{"compound": "Br2 Cu3 O6 Te2", "space_group": "C2/m", "method": "r2SCAN+rVV10", "net magnetization [μ_B/atom]": 0.0}
{"compound": "scheelite-type HfGeO4", "method": "HSE06+D3", "net magnetization [μ_B/atom]": 0.0}
{"compound": "Cr1 Mg2 O6 W1", "space_group": "R3", "method": "PBE", "net magnetization [μ_B/atom]": 0.4}
{"compound": "B3 Cr5 Re1", "space_group": "Ima2", "method": "r²SCAN", "net magnetization [μ_B/atom]": 0.0}
{"compound": "Ba2 Br1 Na1 O2", "space_group": "Imm2", "method": "r2SCAN+rVV10", "net magnetization [μ_B/atom]": 0.0}
{"compound": "Hg1 Pd2 Sc1", "space_group": "Fm-3m", "method": "r²SCAN", "net magnetization [μ_B/atom]": 0.0}
{"compound": "Al1 Cl6 Mo1", "space_group": "C2/m", "method": "r2SCAN+rVV10", "net magnetization [μ_B/atom]": 0.0}
{"compound": "Al1 K1 Mg1 Sb2", "space_group": "I-4m2", "method": "HSEsol", "net magnetization [μ_B/atom]": 0.0}
{"compound": "Mn3 S2 Se1", "space_group": "Cmc21", "method": "r²SCAN", "net magnetization [μ_B/atom]": 0.0}
{"compound": "Ag15 Ni2 O3", "space_group": "P-3m1", "method": "PBEsol", "net magnetization [μ_B/atom]": 0.0}
{"compound": "Sr4Cr3O10", "space_group": "I4/mmm", "method": "r2SCAN+U", "net magnetization [μ_B/atom]": 0.0}
{"compound": "Ba1 F1 In1 O2", "space_group": "P-6m2", "method": "r²SCAN", "net magnetization [μ_B/atom]": 0.0}
{"compound": "MgAgAs-type HoAuSn", "method": "r²SCAN", "remark": "4f moments left out", "net magnetization [μ_B/atom]": 0.0}
{"compound": "Au1 Ge6 Tb2", "space_group": "Amm2", "method": "PBEsol", "remark": "4f moments left out", "net magnetization [μ_B/atom]": 0.0}
{"compound": "VCo3Si6", "space_group": "P-4c2", "method": "r²SCAN", "net magnetization [μ_B/atom]": 0.0}
{"compound": "H7 Ti2 V1", "space_group": "P-3m1", "method": "PBEsol", "net magnetization [μ_B/atom]": 0.0}